DFT results

Compound & Symmetry & Case & Theory & Result \\
\hline
Cu2MnPbTe4 & I-42m & at 4 GPa & DFT-PBEsol & lattice constant a 5.976 Å; lattice constant c 11.99 Å; density 6.977 g/cm³; mean distance to the nearest neighbour 2.548 Å; mean distance from the Pb site to its 4 nearest neighbours 2.913 Å \\
Zr$_2$Ti$_2$CN$_3$ & R$\bar{3}$m & - & DFT-r2SCAN & lattice constant a 3.146 Å; lattice constant c 30.80 Å; density 6.267 g/cm³; mean distance to the nearest neighbour 2.213 Å; shortest distance from C to its first shell of neighbours 2.170 Å; longest distance from C to its first shell of neighbours 2.170 Å \\